First-principles data

1. Ti₃Ge(001) surface (Cmcm), 9.1 Å film: WC (remark: doubtful: it includes the strain energy of another functional's geometry) γ_surf 2.01 J/m²
2. ScInGa₂N₄ (C2/m), point defect Si_Ga, 1 in 8: r2SCAN meta-GGA substitution energy 0.76 eV
3. AgBiF₅ (C2/c), point defect Cu_Ag, 1 in 4: DFT (PBEsol) (remark: doubtful) substitution energy -1.15 eV
4. Y4ScSe4 (I4/m), (110) surface, 12.3 Å film: HSE06 hybrid DFT (remark: doubtful: it includes the strain energy of another functional's geometry) γ_surf 0.77 J/m²
5. tantalum monophosphide (TaP) (I4₁md), point defect Mn_Ta, 5.56% Mn: PBEsol+DMFT max. long-lived d moment (PM state) 2.321 μB, instantaneous d-shell moment (maximum over sites) 2.974 μB
6. Mg2Cd3S3Te2 (Cm), Sb substituting for S (site 2 of 3), 1 in 9: HSE06 hybrid DFT theoretical widest band gap in the vicinity of the Fermi level 1.321 eV, theoretical energy of the lowest unoccupied state relative to the highest occupied state 0.000 eV
7. Mo2RhNi (I4/mmm), (100) surface, 5.6 Å film: DFT (PBEsol) γ_surf 3.11 J/m²
8. Mn₇P₄ (P6̄m2): r2SCAN meta-GGA density of states within about 0.4 eV of the Fermi energy 0.508 states/eV per atom, spin polarization ratio near the Fermi energy -16.89 %, largest atomic spin magnetic moment 3.936 μB
9. YGa₃Al₂(112̄0) surface (P3̄m1), 9.0 Å film: HSE06 hybrid DFT (remark: doubtful) density of states within about 0.2 eV of the Fermi energy 0.511 states/eV per atom
10. Li₂MnTeO₆ (C2), neutral point defect V_O (site 2 of 3), 30-atom cell: r2SCAN meta-GGA total magnetic moment per cell 9 μB, largest atomic spin magnetic moment 2.626 μB
11. ordered SrMg₀.₅Zn₀.₅(110) surface (P4/mmm), 11.0 Å film: r2SCAN meta-GGA work function 2.62 eV
12. Ir₄CuAl₂Ga (Fmm2): r2SCAN meta-GGA cell volume per atom 13.4 Å³ per atom
13. Ba4PI5 (C2/m): HSE06 hybrid DFT theoretical band gap 2.49 eV
14. WTi₇Si₅Ge₃ (Pm): r2SCAN meta-GGA density of states within about 0.4 eV of the Fermi energy 0.554 states/eV per atom
15. Y₄GaAsS₂ (P2/m), point defect O_S (site 2 of 2), 1 in 8: HSE06 hybrid DFT density of states within about 0.4 eV of the Fermi energy 0.236 states/eV per atom
16. TiCuSn₄ (P4/mcc), point defect W_Ti, 1 in 4: r2SCAN meta-GGA unit-cell parameter a 6.806 Å, c 5.442 Å, average of the 10 shortest interatomic distances from the doping site 2.842 Å, volumetric strain based on volume per atom -0.318 %
17. Ru₇Co₃ (P6̄m2): r²SCAN+rVV10 density of states within about 0.4 eV of the Fermi energy 0.904 states/eV per atom, spin polarization ratio near the Fermi energy -11.35 %, largest atomic spin magnetic moment 1.751 μB
18. Ti₅V₃C₂N₂(010) surface (Cm), 3.4 Å film: DFT (PBEsol) γ_surf 2.64 J/m²
19. h-ScRuSi, point defect Sn_Si (9-fold site), 1 in 9: r2SCAN meta-GGA unit-cell parameter a 6.955 Å, c 3.371 Å, average of the 9 shortest interatomic distances from the doping site 2.779 Å, volumetric strain based on volume per atom 2.196 %
20. RbCuTe₃ (C2/c): vdW-DF3-opt2 (remark: doubtful) density of states within about 0.2 eV of the Fermi energy 0.296 states/eV per atom
21. ordered HgS₀.₅Se₀.₅(110) surface (I4̄2d), 12.7 Å film: PBEsol+D3(BJ) (remark: doubtful: it includes the strain energy of another functional's geometry) γ_surf 0.43 J/m²
22. Nb₈Ir (I4/mmm): DFT (PBEsol) lowest zone-center optical phonon frequency (negative if imaginary) 104.9 cm^-1
23. TaNb₆(100) surface (I4/mmm), 8.2 Å film: HSE06 hybrid DFT (remark: doubtful: it includes the strain energy of another functional's geometry) γ_surf 2.39 J/m²
24. AgTl₃Te₂ (P2₁/c), neutral point defect Tl_Ag, 24-atom cell, from the pure elements: AM05 (remark: doubtful: it includes the strain energy of another functional's geometry) ΔEf 0.08 eV
25. distrontium silicate (Sr₂SiO₄) (Fddd): rigid-ion Morse (force field) arithmetic mean of the Voigt and Reuss shear moduli 26.70 GPa, Young's modulus (Voigt–Reuss–Hill average) 71.12 GPa, Poisson's ratio (Hill) 0.332, longitudinal wave velocity of the polycrystalline aggregate 5.114 km/s, aggregate shear-wave velocity VS 2.565 km/s, Debye temperature (elastic) 342.6 K
26. VRuIrGa(110) surface (F4̄3m), 4.2 Å film: DFT (PBEsol) theoretical band gap 0.00 eV
27. Sn₂Ge₂S₃Se₅ (Pm), freestanding sheet, 3 layers: PBEsol+D3 theoretical band gap 0.29 eV
28. InGa₂AlO₆(110) surface (C2/c), 13.0 Å film: sX-LDA theoretical smallest direct gap 3.507 eV
29. NdAlGe₂ (P3̄m1): r2SCAN meta-GGA density of states within about 0.4 eV of the Fermi energy 0.862 states/eV per atom, spin polarization ratio near the Fermi energy 69.42 %, largest atomic spin magnetic moment 2.926 μB
30. Mg₂SnGeO₆ (C2/m): DFT (PBEsol) (remark: doubtful: the cell and its end members may not have kept one structure) ΔH_mix relative to MgGeO₃ (Cmcm) and MgSnO₃ (Cmcm) 11.78 meV per atom
31. Mn₂Pt₉Sn (P4/mmm), neutral point defect V_Pt (site 4 of 4), 24-atom cell: DFT (PBEsol) density of states within about 0.4 eV of the Fermi energy 0.705 states/eV per atom, spin polarization ratio near the Fermi energy 28.80 %, total magnetic moment per cell 16.47 μB, largest atomic spin magnetic moment 3.783 μB
32. CuNiSbS₃(010) surface (P2₁2₁2₁), 7.4 Å film: r²SCAN+SOC conduction band minimum below the vacuum level 5.21 eV